First-principles data

1. NaBa<sub>3</sub>Eu<sub>3</sub>Si<sub>6</sub>O<sub>20</sub> (space group Ama2): r²SCAN Bader volume averaged over Na sites 9.6 Å³, Bader volume averaged over Ba sites 24.9 Å³, Bader volume averaged over Eu sites 15.1 Å³, Bader volume averaged over Si sites 2.8 Å³, Bader volume averaged over O sites 16.9 Å³